DFT results

[DFT (r2SCAN)] Zn₂FeSbO₆ [R3, rhombohedral], 121Sb nuclear gamma resonance (NGR) spectrum: isomer shift at Sb nuclei (InSb standard) = 7.75 mm/s, nuclear quadrupole coupling constant of antimony = -0.33 mm/s, V_zz(Sb) = 0.75 ×10²¹ V/m², (V_xx − V_yy)/V_zz at the Sb site = 0.02
[r2SCAN shifted to the HSE06 gap] Mg₃₁ZnO₃₂ [Pm3̄m, cubic]: static refractive index n(0) = 1.69, ε_inf = 2.87, refractive index at a wavelength of 589 nm = 1.71, Abbe's number = 66, threshold energy for direct absorption of 1 per micrometer = 6.41 eV, computed offset of the absorption onset above the band gap = 0.09 eV
[r2SCAN shifted to the HSE06 gap] RbLuZnO₃ [Cmcm, orthorhombic]: static refractive index n(0) = 1.80, ε_inf = 3.23, refractive index at a wavelength of 589 nm = 1.83, birefringence in the long-wavelength limit = 0.081, birefringence at 589 nm = 0.086, Abbe's number = 39
[r2SCAN+rVV10] Y₂In₃NpTe₆ [C2/m, monoclinic]: occupation n_4d per Y atom = 1.9, occupation n_5s per In atom = 1.9, occupied In 5s band centre relative to the VBM = -4.19 eV, occupation n_5p per In atom = 1.1, occupation n_6d per Np atom = 2.0, occupation n_5f per Np atom = 4.2